compound; case; theory; remark; result
amorphous In-Ga-Zn-O (In:Ga:Zn = 3:1:2); In atom (bonded to 6 O at 2.14 to 2.25 Å), defect-free quenched configuration #3; r2SCAN; "such values missed their lab check, which had only other elements; a learned potential made the glass"; "quadrupole coupling C_Q of ¹¹⁵In 168 MHz; field-gradient asymmetry η 0.28"
lanthanum-doped wurtzite GaN (8.33% of cation sites); (0001) film, in-plane biaxial strain +3%, a single quasi-random Ga₄₄La₄N₄₈ configuration; LDA; not checked against measurements; "static permittivity perpendicular to c (at fixed strain) 12.47; static permittivity along c (at fixed strain) 13.19"
the aqueous cleavage of the Ge-Ge bond of GeH(GeH3)(OH)-GeH3 (a cluster model of germanium) by HF; 3 further explicit waters, etchant at 1 mol/L, direct path with no adduct; PBE0-D3(BJ)/SMD//B3LYP-D4; "this method missed its lab check; ωB97M-V's barriers for Ge and SiGe are far above those from measured etch rates"; "Gibbs energy barrier at 25 °C (largest rise from the reactants or any minimum reached first) 135.8 kJ/mol; log10 of the Eyring rate per bond in s⁻¹ (25 °C, 1 mol/L of etchant) -11.0"
(100) slab in vacuum with 2 cation layers cleaved from bulk θ-Al₂O₃ (space group C2/m); pristine surface, indexed using lattice parameters 11.8, 2.9 and 5.6 Å; LDA on r²SCAN+rVV10 geometries; not checked against measurements; "surface energy (mean of both faces) 0.87 J/m2; energy relative to the bulk α (corundum, R-3c) phase 569.9 meV per cation; energy of the crystal that it was cut from relative to the bulk α (corundum, R-3c) phase 127.8 meV per cation; magnitude of the difference between its faces' vacuum levels 0.01 eV"
H in place of one Ni atom 0.5 Å below the Ni/Si-terminated NiSi(111) surface; axes b < a < c, H sits at the side of the vacancy, whose formation is included; rev-vdW-DF2; metastable, as the impurity lies lower away from the site; "height of H above the clean surface's top atoms 0.18 Å; displacement of H from the lattice site 1.49 Å; distance from H to the nearest Si 1.52 Å; Bader charge of H -0.60 e; largest displacement of a host atom 0.92 Å"
ferroelectric Pca21-phase Hf₀.₅Zr₀.₅O₂ with uncompensated V_O (3.12% of O sites); (111) film, in-plane biaxial strain +2%, a single quasi-random Hf₁₆Zr₁₆O₆₂ configuration; r²SCAN+rVV10; -; "volume per cation site 34.16 Å³; mean polar displacement of the anions from their fluorite sites 0.285 Å; mean in-plane stress (positive if tensile) 6.8 GPa"
amorphous In-Ga-Zn-O (In:Ga:Zn = 3:1:1); "O atom (bonded to 3 In and 1 Zn; 2.85 Å from the defect) at interstitial H (charge -1; as H on metal; nearest metals Ga at 1.7 Å, In at 1.8 Å, Zn at 2.7 Å, In at 3.2 Å and In at 3.3 Å)"; r2SCAN; "not checked against measurements; a learned potential made the glass; usually not the lowest form at this charge; without the cell's charged background, about 0.2 eV higher per unit of positive charge; with the core hole its sign may differ"; "initial-state O 1s binding-energy shift (relative to its element's mean in the defect-free film) 0.23 eV; initial-state O 1s binding-energy shift (relative to the same atom without the defect) -0.28 eV"
hydroxylated (1̄11) surface of monoclinic HfO₂ with 2.3 terminal and 2.3 bridging OH groups per nm²; "surface Hf atom (bonded to 6 O, and to Cl of the adsorbate; 1.9 Å below the adsorbate-free surface's top heavy atom; one of 2 alike) beside intact adsorbed TiCl4, coverage 0.76 × 10¹⁴ cm⁻²"; r²SCAN+rVV10; a bond of the surface opens; "shortest bond length Hf-O 2.01 Å; longest bond length Hf-O 2.27 Å; bond length Hf-Cl (to the adsorbate) 2.91 Å"
thermal ALD of Ir on Ir(111) from IrH(CO)4, then HI, then H2; doses: 10 Pa for 2 s then 100 Pa for 10 s then 100 Pa for 10 s, with 5 s purges; a mean-field microkinetic model on RPBE//rev-vdW-DF2 (worse than guessing on published processes); "this model missed its lab check; the model has no sink for the precursor's carbon, so any that stays limits growth; unlimited, CVD-like growth from an endless supply of gas"; "net Ir growth per cycle (100 °C) 5.5 atoms/nm²; net Ir growth per cycle (200 °C) 2100 atoms/nm²; net Ir growth per cycle (300 °C) 120000 atoms/nm²; net Ir growth per cycle (400 °C) 120000 atoms/nm²"
gas-phase dissociative ionization e⁻ + SiCpH → SiCp + H⁺ + 2 e⁻; -; B2GP-PLYP-D3(BJ)//ωB97X-D3(BJ); not checked against measurements; thermochemical threshold energy at 0 K 16.64 eV
gaseous BMeEt; name: ethyl(methyl)boron; PBE0-D3(BJ)//ωB97X-D3(BJ); -; adiabatic ionization energy 6.00 eV
free-standing TiO₂(101) thin film (rutile, P42/mnm, 6 cation layers); εxx = εyy = -2%, clean slab; HSE06 on r²SCAN+rVV10 geometries; "not checked against measurements; the k-mesh can miss a band edge"; electron affinity (from the bulk band edge, mean of both faces) 4.29 eV